Calculated properties

Formula; Symmetry; Case; measured; Theory; Remark; Work function [eV]
Al1 Y1; -; film with its surfaces parallel to the (001) planes, ~11 Å thick, outermost Al replaced by Si; -; DFT-HSE06; -; 2.9
Al1 Cu5 Zn2; -; film with its surfaces parallel to the (100) planes, t_film ≈ 7 Å, surface ∥ parent {110}_tet; -; GAM; -; 4.2
Ag4CuS2; R-3m; (0001) surface, 21.3 Å film; -; DFT-r2SCAN; -; 4.6
hexagonal V2 W1; P63/mmc; (10-10) facet, 12.7 Å slab; -; r²SCAN+SOC; -; 4.5
rhombohedral Au3 Sr1; R-3m; (11-20) facet, 7.0 Å slab; -; DFT-HSE06; -; 3.9
tetragonal Cu1 Sr2; I4/mcm; (100) facet, 11.4 Å slab; -; N12; doubtful: the cells may differ in a second way, such as a distortion that only some of them made, so their differences needn't come from the stated change; 2.3
orthorhombic Al1 B1 Ta1; Cmcm; (100) facet, 9.9 Å slab; -; HISS; -; 4.5
hexagonal Ga1 Ni1 Pt1 Sc1; P-6m2; (11-20) facet, 6.2 Å slab; -; DFT-r2SCAN; -; 4.2
rhombohedral Al1 C1 Ti2; R3m; (11-20) facet, 7.6 Å slab; -; DFT-r2SCAN; -; 3.1
Cs2Ni3Te4; Fmmm; (110) surface, 8.5 Å film; -; DFT-r2SCAN; -; 3.5
rutile WO2; -; (101) facet, 9.4 Å slab; WO2 (P21/c): work function 4.95 eV; DFT-PBEsol; -; 3.9
tetragonal Sn2 Ta1; I4/mcm; (101) facet, 4.3 Å slab; -; DFT-PBEsol; doubtful: the cells may differ in a second way, such as a distortion that only some of them made, so their differences needn't come from the stated change; 4.4